Calculated properties

Task: estimate the r2SCAN+rVV10 result for the (001) surface of CuSiF6·4H2O in P21/c (ending in FH2 over FO).
Answer: calculated Eg(surface) 0.90 eV

Q: What does r2SCAN+U give for the Ga2MoO6V(001) surface in C2/c (3 O termination above Ga)?
A: The calculated Eg(surface) is 1.15 eV.

Task: estimate the r²SCAN result for the GaH5Sr(100) surface in Pnma (3 H termination above Ga, 2 H, Sr, Sr, 2 H, Ga, H, 2 H and 3 H).
Answer: calculated Eg(surface) 3.81 eV

Task: estimate the r2SCAN+rVV10 result for the cesium silver antimony chloride double perovskite(111) surface (half a layer of Ag termination above CsCl3).
Answer: calculated Eg(surface) 1.56 eV

Task: estimate the r²SCAN result for the (10-2) surface of Hf3ZrO8 in P-1 (ending in 4 O over 2 O).
Answer: calculated Eg(surface) 4.22 eV

Q: What does r2SCAN+rVV10 give for the olivine-type Ca2GeS4(110) surface (S termination above S)?
A: The calculated Eg(surface) is 0.99 eV.

Q: What does r²SCAN give for the zinc thioaluminate(110) surface in I-4 (half a layer of AlS2 termination above ZnAlS2)?
A: The calculated Eg(surface) is 2.92 eV.

Task: estimate the r²SCAN result for the (001) surface of CoSi3P3 in P21 (ending in Si over SiP).
Answer: calculated Eg(surface) 0.33 eV

Task: estimate the r²SCAN result for the AsRuTe(010) surface in P21/c (As termination above Te).
Answer: calculated Eg(surface) 0.64 eV

Q: What does r2SCAN+rVV10 give for the (001) surface of SbAsO4 in P21/m (ending in Sb over 2 O)?
A: The calculated Eg(surface) is 3.87 eV.

Task: estimate the r²SCAN result for the BiIrO8Sc2(010) surface in Cmmm (2 O termination above BiSc2IrO4).
Answer: calculated Eg(surface) 0.57 eV

Q: What does r2SCAN+rVV10 give for the Ba3ClInSe4(112) surface in I4/mcm (half a layer of In2Cl2 termination above Se)?
A: The calculated Eg(surface) is 2.81 eV.